Q: What does DFT-PBEsol give for the ZrTaNb2N4 (11-20) surface [P3m1] (4.5 Å thick film)?
A: The theoretical electronic band gap is 0.00 eV.

Task: estimate the r2SCAN+rVV10 result for the (10-10) surface of hexagonal NiSe [P63/mmc] (15.8 Å film).
Answer: density of electronic states g(E) within roughly 0.2 eV on either side of the Fermi level 0.633 states/eV per atom

Q: What does PET-OMat-S (machine-learned potential) give for CuRu [P4/mmm] (remark: doubtful: the cell and its end members may not have kept one structure)?
A: The mixing enthalpy (reference states: Cu and Ru, both in space group Fm-3m) is 336.5 meV per atom.

Task: estimate the PW91 result for galena (lead sulphide) [Fm-3m].
Answer: theoretical electronic band gap 0.48 eV
Measurements on PbS (Fm-3m) find a band gap of 0.4 eV (galena).

Q: What does DFT (LDA) give for rhombohedral bismuth(III) iodide?
A: The enthalpy of formation is -0.82 eV atom⁻¹.
In experiments on BiI3 (R-3), the formation enthalpy is -151 kJ/mol, or -0.391 eV/atom (298 K).

Q: What does DFT (r2SCAN) give for Zr2Si2SO7 [Cm]?
A: The volume per atom is 12.4 A^3/atom.

Q: What does PW91 give for the (010) surface of RhSi [P21/c] (9.2 Å film) (remark: doubtful: it includes the strain energy of another functional's geometry)?
A: The surface energy γ is 1.67 J m⁻².

Q: What does hybrid DFT (HSE06) give for the RbAgHfTe3 (0 0 1) surface [P21/m] (10.0 Å thick film)?
A: The theoretical lowest direct bandgap is 1.483 eV.